{"formula": "SiH₂Cl₂ adsorbate on the Si termination of CoSi₂(111) with an existing SiCl adlayer (5.4 SiCl nm⁻²)", "case": "1.12 nm² of surface per periodic cell", "xc": "rev-vdW-DF2", "adsorbate Cl–Si bond length [Å]": 2.06, "adsorbate Si–H bond length [Å]": 1.48}
{"formula": "SiBr₂Cl₂ adspecies on the Si termination of TaSi₂(10-12)", "xc": "rev-vdW-DF2", "adsorbate Cl–Si bond length [Å]": 2.04, "adsorbate Si–Br bond length [Å]": 2.21}
{"formula": "SiBr₃Cl adsorbed on Si-terminated t-WSi₂(112)", "xc": "rev-vdW-DF2", "adsorbate Cl–Si bond length [Å]": 2.04, "longest Si-Br bond length in the adsorbate [Å]": 2.22}
{"formula": "SiBrCl3 adsorbed on Si-terminated NbSi2(10-12)", "xc": "rev-vdW-DF2", "adsorbate Cl–Si bond length [Å]": 2.04, "adsorbate Si–Br bond length [Å]": 2.21}
{"formula": "Si2Cl6 adsorbed on Si-terminated C49-TiSi2(021) (axes a < c < b)", "xc": "rev-vdW-DF2", "adsorbate Cl–Si bond length [Å]": 2.05, "intramolecular Si–Si bond length of the adsorbed species [Å]": 2.37}
{"formula": "Si₂Cl₆ on the Si-terminated PtSi(011) surface (axes b < a < c)", "xc": "rev-vdW-DF2", "adsorbate Cl–Si bond length [Å]": 2.05, "intramolecular Si–Si bond length of the adsorbed species [Å]": 2.35}